Calculated properties

1. non-crystalline InGaZnO4 formed by cooling at 3 kelvin per picosecond, In atom (neighbours O at 2.05, 2.06, 2.13, 2.18 and 2.30 Å; nearest metal Zn at 3.12 Å; 4.36 Å from the defect) at interstitial H (charge 0; as H on metal; nearest metals Zn at 1.8 Å, Zn at 1.9 Å, Ga at 2.5 Å, Zn at 2.8 Å and Ga at 3.2 Å): LAK on r²SCAN geometries (remark: a learned potential made the glass; the structure isn't a minimum in HSE06; the isotropic part lacks core polarization; this form is never the stable one in HSE06) isotropic hyperfine constant A_iso of ¹¹⁵In -66.5 MHz, ¹¹⁵In A-tensor principal value (smallest by absolute value) -60.6 MHz, principal hyperfine parameter A_ii of ¹¹⁵In (second largest in magnitude) -68.9 MHz, ¹¹⁵In hyperfine interaction along the principal axis of strongest coupling -70.2 MHz
2. amorphous In-Ga-Zn-O (In:Ga:Zn = 3:1:2), In atom (neighbours O at 2.10, 2.10, 2.10, 2.13 and 2.24 Å; nearest metal Zn at 3.10 Å; 4.71 Å from the defect) at an O vacancy (charge +1; the missing O was bonded to 2 In and 1 Ga; nearest metals Ga at 1.7 Å, In at 2.1 Å, In at 2.4 Å, Ga at 3.4 Å and Zn at 3.5 Å): HSE06 on r²SCAN geometries (remark: not checked against measurements; a learned potential made the glass; this method's Ga and In couplings were 30 to 70% too small in two measured radicals; the isotropic part lacks core polarization; this form is never the stable one in HSE06) isotropic hyperfine constant A_iso of ¹¹⁵In 110 MHz, ¹¹⁵In A-tensor principal value (smallest by absolute value) 105 MHz, principal hyperfine parameter A_ii of ¹¹⁵In (second largest in magnitude) 105 MHz, ¹¹⁵In hyperfine interaction along the principal axis of strongest coupling 120 MHz
3. a-In-Ga-O (cation ratio In:Ga = 2:1), In atom (neighbours O at 2.06, 2.08, 2.11, 2.15 and 2.44 Å; nearest metal In at 3.26 Å; 5.48 Å from the defect) at an O vacancy holding one H (charge 0; as H on metal; the missing O was bonded to 2 In and 1 Ga; nearest metals Ga at 1.9 Å, In at 2.2 Å, In at 2.3 Å, In at 3.4 Å and In at 3.5 Å): HSE06 on r²SCAN geometries (remark: not checked against measurements; a learned potential made the glass; this method's Ga and In couplings were 30 to 70% too small in two measured radicals; the isotropic part lacks core polarization; this form is never the stable one in HSE06) isotropic hyperfine constant A_iso of ¹¹⁵In 69.1 MHz, ¹¹⁵In A-tensor principal value (smallest by absolute value) 67.5 MHz, principal hyperfine parameter A_ii of ¹¹⁵In (second largest in magnitude) 68.0 MHz, ¹¹⁵In hyperfine interaction along the principal axis of strongest coupling 71.8 MHz